HSE06 gives trigonal RbNaIrF6 in #149 a calculated Eg of 2.15 eV.

HISS predicts that orthorhombic Mo2C in #60 (+0.5% equibiaxial strain in (100)) has an atomic volume of 12.1 Å³/atom.

r2SCAN gives monoclinic Cd3SnTe3S in #8 (keeping the Pb3SnTe3S lattice) a calculated Eg of 0.68 eV.

r2SCAN predicts that monoclinic C5H5ClIAs in #11 (external pressure of 3 GPa) (remark: doubtful) has an average electron effective mass of 1.35 m₀.

PBEsol predicts that Fe13Ir3 in P4/mmm has an atomic volume of 11.9 Å³/atom.

r2SCAN gives tetragonal EuCuSBr in #129 a mean density of states in a window of roughly ±0.2 eV centred on EF of 1.411 states/eV per atom, a spin polarisation in the vicinity of the Fermi level of 97.49 % and a largest local spin magnetic moment μ_spin of 6.529 μB.

PBEsol gives rhombohedral ordered Sn0.8Ge0.2Te in #166 a formation enthalpy of -0.25 eV/atom.

r2SCAN predicts that tetragonal NbAl4 in #87 has a ρ of 4.159 g cm⁻³, a ⟨dNN⟩ of 2.719 Å, a lattice parameter along the a axis of 6.549 Å, a lattice constant c of 3.739 Å and an average Nb-site bond length (12 nearest neighbors) of 2.822 Å.